Simulation summary

According to r2SCAN, SrPt2CuSi2 (space group #164) has a formation energy from the elements of -0.79 eV atom⁻¹. According to r2SCAN, ScHf2Zn6 (space group #191) has a formation energy from the elements of -0.32 eV atom⁻¹. According to r2SCAN, Mn2N (space group #12) has a formation energy from the elements of -0.49 eV atom⁻¹. According to r2SCAN+U, AcNp2F11 (space group #72) has a formation energy from the elements of -4.10 eV atom⁻¹. According to r2SCAN, La3DyO6 (space group #148) has a formation energy from the elements of -3.73 eV atom⁻¹. According to r2SCAN+rVV10, C30H22Co2N4O10 (space group #2) has a formation energy from the elements of -0.32 eV atom⁻¹. According to r2SCAN, ZrCu4In (space group #216) has a formation energy from the elements of -0.16 eV atom⁻¹. At the r2SCAN+rVV10 level, C8H12Br4Se (space group #2) shows a formation energy from the elements of -0.12 eV atom⁻¹. At the r2SCAN level, TlInHfF6 (space group P42nm) shows a formation energy from the elements of -3.09 eV atom⁻¹. According to r2SCAN, YNi2Cu4 (space group #139) has a formation energy from the elements of -0.14 eV atom⁻¹. At the r2SCAN level, YMn2AsN (space group Cmcm) shows a formation energy from the elements of -0.98 eV atom⁻¹. At the r2SCAN level, Ca2CoAuN (space group P4/mmm) shows a formation energy from the elements of -0.74 eV atom⁻¹. At the r2SCAN+rVV10 level, Ba8Pd3Ag (space group #166) shows a formation energy from the elements of -0.34 eV atom⁻¹. According to r2SCAN, Rh2AuZn3 (space group #123) has a formation energy from the elements of -0.41 eV atom⁻¹. At the r2SCAN level, Sc2Co5ZnSi2 (space group P4/mbm) shows a formation energy from the elements of -0.37 eV atom⁻¹. According to r2SCAN+rVV10, BaGeF4 (space group #129) has a formation energy from the elements of -3.26 eV atom⁻¹.